Computed values

Crystal & Symmetry & Case & Method & Remark & Surface energy [J/m^2] \\
\hline
GaAlAsSb & Cm & (010) slab, 8.0 Å film & HSE03 & doubtful: it includes the strain energy of another functional's geometry & 0.42 \\
ZrPd3 & I4/mmm & (100) slab, 5.9 Å film & HSE & doubtful: it includes the strain energy of another functional's geometry & 1.94 \\